Q: What does DFT (r2SCAN) give for a Zn atom (bonded to 4 O; 2.58 Å from the defect) at interstitial H (charge +1; as a hydroxyl; nearest metals Zn at 2.3 Å, Zn at 2.3 Å, Zn at 2.6 Å, Zn at 2.6 Å and In at 2.8 Å) in amorphous InGaZnO4 (remark: not checked against measurements; a learned potential made the glass; without the cell's charged background, about 0.2 eV higher per unit of positive charge; with the core hole its sign may differ)?
A: The Zn 1s BE shift (initial state only) vs. mean Zn BE of the defect-free film is 0.07 eV and the initial-state Zn 1s core-level binding energy shift relative to the same atom in the defect-free structure is 0.05 eV.